Computed values

Q: What does r²SCAN+rVV10 give for the band of the O-H stretch of hydrogen-bonded OH bonded to Si (one mode per cell) at the reacting site after the step O-H* + Hf(NEtMe)4 → O-Hf(NEtMe)3* + HNEtMe on Si(100)-(2×1), with one OH and one H on each dimer, and every OH on the same side of the row (1.2 nm² cell) (remark: the product may have lower forms)?
A: The bond length averaged over the stretching bonds is 0.996 Å, the Cartesian interatomic force constant along the bond is 33.7 eV/Å² and the H···N hydrogen-bond length is 1.82 Å.

Q: What does r²SCAN+rVV10 give for the band of the Hf-N stretch of N bonded to two C and Hf (mixed with the rock of CH3 bonded to C; 2 modes per cell) at the reacting site after the step O-H* + O-Hf(NEtMe)3* → (O)2Hf(NEtMe)2* + HNEtMe (earlier: Hf(NEtMe)4 binds at O-H and loses NEtMe as HNEtMe) on amorphous SiO2 with a surface OH density of 4.1 nm⁻² (A_cell = 1.5 nm²) (remark: one small patch, and a learned potential made the glass; the product may have lower forms)?
A: The bond length averaged over the stretching bonds is 1.989 Å, the Cartesian interatomic force constant along the bond is 21.7 eV/Å² and the fraction of the band's vibrational character from the assigned motion is 30 %.